Calculations on a surface Ru atom (bonded to H and 9 Ru; 1.2 Å below the adsorbate-free surface's top heavy atom) beside intact adsorbed GaMe3 on Ru(0001), with a quarter layer of O in hcp hollows (2×2) (coverage 0.99 per nm²) with r2SCAN on r2SCAN+rVV10 geometries (remark: at best metastable, as a reacted form is lower) yield a ground-state QTAIM charge of Ru of 0.06 e and a net Bader charge of the core-ionized ruthenium atom, core-hole charge included of -0.23 e.